Calculated properties

* H* on a-Ta$_2$O$_5$, OH density 4.7 nm⁻², coverage 0.79 per nm²: r2SCAN+rVV10 (remark: one small patch, and a learned potential made the glass; the surface is metastable, as it has a lower form) net Bader charge of the adsorbate 0.63 e, vacuum-level change caused by the adsorbate -0.08 eV, adsorbate spin magnetic moment from Hirshfeld partitioning (absolute value) 0.01 μB
* otherwise H-terminated Si(001)-(2×1) with rebonded SB steps, reaction GeH2(g) → GeH2* (addition to dangling bonds; the Ge atom bridges the two sites) at two neighbouring rebonded atoms at a step's foot (bare Si and bare Si), 4.73 nm² cell: rev-vdW-DF2//r2SCAN+rVV10 (remark: not checked against measurements; its electronic state is in doubt; one of the step's bonds has already formed) adsorption energy before reaction, E(adsorbed) − E(separated) -1.95 eV
* isolated Sr⁰–Pt⁰ atom pair, lowest electronic state found: scalar-relativistic r2SCAN energy of the second-lowest electron configuration found relative to the lowest at r = 0.8 Å 0.30 eV, energy of the second-lowest electron configuration found relative to the lowest at r = 0.9 Å 0.88 eV
* gas-phase reaction MoO2Br2 + SiF(OH)(OSiH3)2 → MoO2(OSiF(OSiH3)2)Br + HBr, second reactant: a molecular model of a silanol beside a fluoride; surface modeled: silica: transition-state theory with Eckart tunneling on ωB97M-V//ωB97X-D3(BJ) (remark: not checked against measurements) log10 P$_{rxn}$ (per collision, T = 100 °C, high-pressure limit) -13.4, log10 P$_{rxn}$ (per collision, T = 200 °C, high-pressure limit) -12.2, log10 P$_{rxn}$ (per collision, T = 300 °C, high-pressure limit) -11.5, log10 P$_{rxn}$ (per collision, T = 400 °C, high-pressure limit) -10.9
* reaction [WO$_2$F$_3$(H$_2$O)]⁻(aq) ⇌ [WO$_2$F$_3$(OH)]²⁻(aq) + H⁺(aq): r2SCAN-D4/SMD//B3LYP-D4 with 12 explicit outer waters (remark: the same calculation in ωB97M-V/SMD missed its lab check; the method's mean absolute error on like measurements is 2.6 log units) acid dissociation constant (pKa) at 25 °C 4.2
* the gas-phase dissociative ionization e⁻ + InH(OMe)2 → In(OMe)2 + H⁺ + 2 e⁻: ωB97M-V//ωB97X-D3(BJ) (remark: not checked against measurements) thermochemical onset at 0 K 16.37 eV
* H$_2$_ad → 2 H_ad on Ru(0001) with a preadsorbed I layer of 5.9 atoms nm⁻², 1.02 nm² cell: optB88-vdW//rev-vdW-DF2 (remark: not checked against measurements) reaction energy for separately adsorbed reactants and products -0.19 eV
* amorphous In-Ga-Zn oxide (In:Ga:Zn = 1:3:2), O atom (neighbours Ga at 1.82 Å (which has 4 O), Ga at 1.83 Å (4 O), Zn at 2.11 Å (4 O)), defect-free, quenched sample 2, 1 eV broadening, energy scale calibrated to ZnO's measured peak: r2SCAN with a full core hole (remark: such values missed their lab check; a learned potential made the glass) oxygen K-edge XAS onset (0.25 Mb cross-section threshold) 532.20 eV, absorption-weighted mean photon energy ⟨E⟩ at the O K edge from 528 to 548 eV 538.73 eV, energy position of peak 1 of 4 in the O K-edge X-ray absorption near-edge structure 534.5 eV, hν at the 2nd of 4 O K-edge absorption maxima 536.7 eV, oxygen K-edge NEXAFS peak position (3rd peak out of 4) 542.7 eV, X-ray absorption peak energy E$_p$ (O K edge, 4th of 4 peaks) 546.2 eV
* antipolar orthorhombic (Pbca) HfO2 with Ta on 12.5% of the cation sites and compensating vacancies on 3.12% of the cation sites, stress-free, one quasi-random Hf27Ta4O64 cell: DFT-r2SCAN (remark: not checked against measurements) theoretical band gap E$_g$ (counting any defect levels) 3.93 eV
* CaPdPb (Pnma, No. 62), r2SCAN structure, axes b < a < c: r2SCAN + Boltzmann transport with a constant mean free path (remark: this method missed its lab check; the bands' parts of the mean Hall coefficient nearly cancel, so unequal scattering could change even its sign) single-band carrier concentration at 295 K from the absolute value of the mean R$_H$ 3.02 ×10²² cm⁻³, μ$_H$/λ at 295 K (mean free path λ in nm) 1.02 cm²/(V s)
* unsupported (101) slab of rutile SnO$_2$ (space group P42/mnm) containing 6 cation layers, with 3 HF taken up on each face per 27 Å² cell: r2SCAN+rVV10 (remark: not checked against measurements) interlayer separation Δz between cation planes 1 and 2 (plane 1 at the surface, two-face average) 2.659 Å, interlayer separation Δz between cation planes 2 and 3 (plane 1 at the surface, two-face average) 2.652 Å, interlayer separation Δz between cation planes 3 and 4 (plane 1 at the surface, two-face average) 2.655 Å
* a shorted capacitor of polar (Pca21) ZrO2 (111) between N-ended WN(0001) electrodes, 6 cation planes thick, NiAs-type WN strained to fit the film, abrupt single-domain model, polarization counted from cubic fluorite, at the interface that the polarization points toward: r2SCAN+rVV10 (remark: not checked against measurements; an electrode reconstructed; the film reconstructed here) Zr(film)–W(electrode) contacts per unit interface area 15.3 per nm², length of the shortest contact between zirconium in the film and tungsten in the electrode 3.52 Å, mean contact distance between the film's zirconium and the electrode's tungsten atoms 3.76 Å